Calculated properties

Compound  Case  Method  Remark  ΔE$_{B}$(Ti 2p3/2) relative to the substrate line [eV]
NH-terminated TiN(111) (1 ML of NH on the sites of the next N layer)  surface Ti atom (bonded to 3 N, and to N of the adsorbate; 0.7 Å above the adsorbate-free surface's top heavy atom) beside intact adsorbed NH2, adsorption density 1.08 nm⁻²  PBEsol ΔSCF on r2SCAN+rVV10 geometries  its lab check passed, but had no case like this; an idealized termination; at best metastable, as a reacted form is lower; a bond of the surface opens  0.65